Ni6BSi2 (P-62m) by SevenNet-l3i5 (machine-learned potential) -> energy of formation -0.50 eV per atom
AlBN2 (P3m1), -4.5% biaxial (0001) strain at constant perpendicular cell length by GW (G0W0 from PBEsol) -> calculated band gap 4.76 eV
GaAlN2 (P3m1) by GW (G0W0 from PBE) -> calculated band gap 4.30 eV
ZrMoS4 (P-6m2), +3% biaxial (0001) strain at constant perpendicular cell length by rev-vdW-DF2 -> mean distance to the nearest neighbour 2.524 Å, shortest distance from Zr to its first shell of neighbours 2.560 Å, longest distance from Zr to its first shell of neighbours 2.560 Å